Compound & Space group & Theory & Result & experiment \\
\hline
Sn$_3$SeS$_2$ & Ama2, orthorhombic & r²SCAN & volume 26.7 Å³/atom & - \\
ThRh2B2 & I4/mmm & r²SCAN & resistivity at 300 K of a square wire 8 nm wide in r2SCAN 14.4 μΩ cm & - \\
marcasite-type sodium superoxide & - & r2SCAN+rVV10 & density 2.37 g/cm³; energy above competing phases -40 meV/atom; cohesive energy 3.17 eV/atom & density 2.25 g/cm³ (marcasite type (III), below -77 C) \\
Ca$_2$NiRhH$_6$ & Fm$\bar{3}$m, cubic & phonons alone in r2SCAN, at 300 K & mean free path of electrons at 300 K in r2SCAN 53.1 nm & - \\